First-principles data

cubic BaSnO3 (No. 221)
functional: r2SCAN
electronic permittivity by r2SCAN: 4.32
experiment: electronic permittivity 3.39 (single crystal, 298 K, melt-grown, ellipsometry)

BiCl3 (No. 194)
functional: r²SCAN+rVV10
density: 4.06 g/cm³
energy above competing phases: 104 meV/atom
cohesive energy: 2.74 eV/atom
experiment: BiCl3 (Pna21): cohesive energy 951.2 kJ/mol (298 K, enthalpy of atomisation at 298.15 K); BiCl3 (phase not stated): density 4.75 g/cm³ (298 K)